First-principles data

half-Heusler ZrRuTe was studied in WC, where its elastic tensor component C44 equals 62.21 GPa, its VRH Poisson's ratio equals 0.314, its isotropic aggregate VP equals 5.321 km s⁻¹, its aggregate shear-wave velocity VS equals 2.772 km s⁻¹ and its Debye temperature from elastic constants equals 335.9 K.